- Al2As3Ga2Sb (R3m, #160), in the Ga2Al2P3Sb lattice: DFT-r2SCAN C33 176.0 GPa, C44 36.83 GPa, Poisson's ratio νH in the Hill approximation 0.304, vL (polycrystal) 5.539 km s⁻¹, polycrystalline transverse sound velocity 2.937 km s⁻¹, Debye temperature ΘD from the average sound velocity 346.5 K
- Be4HgS5 (I-4, #82): DFT-PBEsol directionally averaged hole effective mass (harmonic mean) 0.840 m₀, median energy of optical transitions 6.596 eV
- HfMoN2 (P-6m2, #187), -0.75% biaxial strain parallel to (10-10): DFT-r2SCAN density of states within about 0.2 eV of the Fermi energy 0.355 states/eV per atom, total energy per atom referenced to zero strain 1.701 meV per atom, mean biaxial stress (tension positive) -3.099 GPa
- CoPd7Si2 (I4/mmm, #139): PBEsol+SOC magnetic moment per atom 0.25 μB/atom
- PdSi2Zr2 (P4/mbm, #127): BEEF-vdW density of states within about 0.2 eV of the Fermi energy 0.415 states/eV per atom
- FeOSe (P21/c, #14): PBEsol+DMFT largest screened d-shell local moment in the paramagnetic phase 0.157 Bohr magnetons, highest instantaneous on-site magnetic moment of the d electrons 1.352 Bohr magnetons
- Mn3NbTi2 (P4/mmm, #123), -2.25% strain applied along the [001] axis: DFT-r2SCAN lattice parameter a 3.015 Å, lattice parameter c 8.761 Å, mass density 7.370 g/cm³, mean distance to the closest neighbouring atom 2.579 Å, min. Nb–1NN distance 2.593 Å, d_max from Nb to its first coordination shell 2.593 Å
- Cu4NbPt (F-43m, #216), ε_biax = +3.6% in the (001) plane, all other strains zero: PET-MAD-S 1.6 (machine-learned potential) total energy per atom referenced to zero strain 41.73 meV per atom, mean biaxial stress (tension positive) 13.21 GPa
- AuF5Si6 (Cmcm, #63): PET-MAD-S 1.6+D3(BJ) (machine-learned potential) ΔEf -1.06 eV per atom
- KLaO6Sn2 (P4/mmm, #123), uniaxial ε_[100] = +2.4%, ε⊥ = 0: DFT-PBEsol total energy per atom referenced to zero strain 6.121 meV per atom, uniaxial stress σ (positive in tension) 6.249 GPa
- AlPd2Si (P21/c, #14): PET-MAD-S 1.6 (machine-learned potential) bulk elastic modulus 139 GPa
- Al4CI6O (R3m, #160): SevenNet-0+D3(BJ) (machine-learned potential) ΔEf -0.51 eV per atom